* alpha-Co2SiO4: DFT (PBEsol) elastic stiffness constant C33 292 GPa, elastic stiffness constant C44 66.5 GPa, elastic stiffness constant C66 42.9 GPa
* chalcopyrite CuInS2 [I-42d, no. 122]: r2SCAN+rVV10 (remark: the highest of several in any direction) LO phonon frequency at Γ 344 1/cm